Calculated properties

According to HSE06 on r²SCAN geometries, an O atom (bonded to 1 Ga and 2 Zn; 2.78 Å from the defect) at an O vacancy holding one H (charge -1; as H on metal; the missing O was bonded to 1 In, 1 Ga and 2 Zn; nearest metals Ga at 1.9 Å, In at 2.2 Å, Zn at 2.2 Å, Zn at 2.7 Å and Zn at 3.6 Å) in amorphous InGaZnO$_{4}$ generated with a cooling rate of 270 K/ps (remark: such values missed their lab check; a learned potential made the glass; it may ionize in a larger cell; metals trap two of the electrons, and in HSE06 such forms are almost never as stable as charge +1) has a C_Q(¹⁷O) of 5.22 MHz.